## clean copper (110) surface, RuO4 adsorbed, 1.08 nm² cell, gas at 10 Pa
transition-state theory on optB88-vdW//r2SCAN+rVV10 results
remark: not checked against measurements
log10 of the equilibrium site occupancy (fraction of sites) by the intact molecule at 250 °C, neglecting reactions: 0.0

## W-terminated WC(0001), bare, reaction HfCl4 → HfCl3* + Cl* at a full inhibitor layer of (dimethylamino)trimethylsilane (bound by SiMe3(NMe2) → SiC4H12N* + CH3*; 1.1 per nm²), 0.88 nm² cell, gas at 10 Pa
transition-state theory on optB88-vdW//r2SCAN+rVV10 results
remark: not checked against measurements; the product can fall back, so it assumes a further step that takes 1 s; with estimated vibrations
log10 of the net rate per site in s⁻¹ at 150 °C, for this reaction in the absence of competing ones: -1.4
log10 of the net rate per site in s⁻¹ at 250 °C, for this reaction in the absence of competing ones: -1.2
log10 of the net rate per site in s⁻¹ at 350 °C, for this reaction in the absence of competing ones: -1.1